Computed values

1. MoRu2Al intermetallic in Fm-3m, cubic: SevenNet-l3i5 (machine-learned potential) lowest q = 0 optical phonon frequency ν_opt (minus sign if imaginary) 111.3 1/cm
2. HfZr2Ti2N5 in Immm: PET-OMat-S (machine-learned potential) lowest q = 0 optical phonon frequency ν_opt (minus sign if imaginary) 118.9 1/cm
3. BSb, isolated sheet: DFT (PBE) lowest q = 0 optical phonon frequency ν_opt (minus sign if imaginary) 83.66 1/cm
4. cuprite (Cu2O), biaxially strained by +2.4% in the (001) plane, cell otherwise fixed: DFT (PBEsol) lowest q = 0 optical phonon frequency ν_opt (minus sign if imaginary) 66.62 1/cm
5. La3GeI5 in P-1: PET-OMAD-S (machine-learned potential) lowest q = 0 optical phonon frequency ν_opt (minus sign if imaginary) 16.78 1/cm
6. indium sulfide (InS), isolated sheet, +1.5% in-plane uniaxial strain perpendicular to the shortest lattice vector: rev-vdW-DF2 lowest q = 0 optical phonon frequency ν_opt (minus sign if imaginary) 45.83 1/cm
7. barium lithium aluminum oxide (Ba2LiAlO4) in P4/mmm, tetragonal: SevenNet-0 (machine-learned potential) lowest q = 0 optical phonon frequency ν_opt (minus sign if imaginary) 84.37 1/cm
8. InGa3Se2S2 in P3m1: PBE+D3(BJ) lowest q = 0 optical phonon frequency ν_opt (minus sign if imaginary) 19.92 1/cm
9. SiGe in P63mc, -4.5% biaxial strain in the (11-20) plane: PET-OMAD-S (machine-learned potential) lowest q = 0 optical phonon frequency ν_opt (minus sign if imaginary) 44.54 1/cm
10. CaGaGeH in P3m1: DFT (PBEsol) lowest q = 0 optical phonon frequency ν_opt (minus sign if imaginary) 146.7 1/cm
11. ordered AlP0.5As0.25Sb0.25 in P-42m, tetragonal: GFN1-xTB (tight binding) lowest q = 0 optical phonon frequency ν_opt (minus sign if imaginary) 51.34 1/cm
12. ordered Ta0.5Nb0.5C in P-6m2, hexagonal: PET-OMat-S (machine-learned potential) lowest q = 0 optical phonon frequency ν_opt (minus sign if imaginary) 86.45 1/cm
13. ZrPtS4 in P-3m1: MACE-MPA-0+D3(BJ) (machine-learned potential) lowest q = 0 optical phonon frequency ν_opt (minus sign if imaginary) 28.15 1/cm
14. Hf2SiO in R-3m, rhombohedral: MACE-MPA-0 (machine-learned potential) (remark: doubtful: it relaxed to a cell whose proportions differ from the given one's by over 8%) lowest q = 0 optical phonon frequency ν_opt (minus sign if imaginary) 63.06 1/cm
15. GeVCSn in Pmm2, orthorhombic: DFT (PBE) lowest q = 0 optical phonon frequency ν_opt (minus sign if imaginary) -40.21 1/cm
16. nickel silicide (NiSi) in Pmmn, orthorhombic, -2.4% axial strain in the [010] direction: MACE-MPA-0 (machine-learned potential) (remark: doubtful: it relaxed to a cell whose proportions differ from the given one's by over 8%) lowest q = 0 optical phonon frequency ν_opt (minus sign if imaginary) 153.9 1/cm